Compound & Space group & Functional & m*$_{DOS}$ (electrons) [m_0] & CB effective density of states at 300 K [cm^-3] & E$_{CB2}$ − E$_{CB1}$ [eV] & Hole effective mass [m_0] & Valence-band density-of-states effective mass [m_0] & Effective density of states in the valence band at 300 K [cm^-3] \\
\hline
Hg3BrF & Imm2 & r2SCAN+rVV10 & 0.39 & 6.2e+18 & 1.94 & 0.36 & 1.6 & 5e+19 \\